With r²SCAN, we obtain for cleavage along a (111) plane doped with Ni at Cu sites in copper (space group Fm-3m) (4.52 Ni per nm² or 1 per 4 primitive cells of the plane, neutral cell, cut between atomic planes 2.06 Å apart) a rigid separation energy in the large-separation limit of 3.347 J m-2.
Calculations on a Zn atom (bonded to 5 O at 1.98 to 2.25 Å) in amorphous InGaZnO4 quenched at 3 K/ps (defect-free, quenched sample 7) with r2SCAN with semicore states (remark: such values missed their lab check; a learned potential made the glass) yield a ⁶⁷Zn quadrupole coupling C_Q (eQV_zz/h) of 14.7 MHz.
Calculations on interstitial H near the interface of amorphous ZrO2 on amorphous SiO2 (4.6 Å into the amorphous ZrO2 from interface 1, bonded to 1 O at charge +1, bonded to 3 Zr at charge -1, Fermi level at the VBM of amorphous ZrO2, against H2 molecules) with r²SCAN (remark: one site in one model; its depth differs with its charge; not checked against measurements) yield an E_f (q = -1) of 3.43 eV.
With r2SCAN + transition-state theory with a kT/h prefactor, we obtain for V_O near an interface of HfO2/SiO2/Si(001) (0.3 Å into the Si from interface 1, the upper (001) face of Si against SiO2, total charge +1, reaction: Si-H-Si → Si-Si + H on a nearby anion) (remark: one path at one site in one model; not checked against measurements) a lg(k_f/s⁻¹), ZPE-corrected, at 125 °C of -14.6 and a lg(k_f/s⁻¹), ZPE-corrected, at 400 °C of -3.1.